Computed values

We ran DFT-PBE on VLiO2 (space group I41/amd) (-2.4% uniaxial strain along [110]) and found that its average lateral strain is 0.758 %.
When CuPt-ordered InP0.5As0.5 is calculated with GFN1-xTB (tight binding) (remark: without LO-TO splitting), the highest Γ-point phonon frequency is 327 cm^-1.
We ran DFT-PBE on Ni2YGe2 (space group I4/mmm) and found that its lattice parameter along the a axis is 4.073 Å, its c-axis lattice parameter is 9.817 Å, its ρ_calc is 7.170 g/cm3 and its mean NN distance is 2.516 Å. Experimentally, it has a = 4.043, c = 9.763 Å (CeAl2Ga2 type).
We ran SevenNet-0 (machine-learned potential) on SnNiRhMn (space group F-43m) (at 15 GPa) and found that its volume per atom is 14 A^3/atom.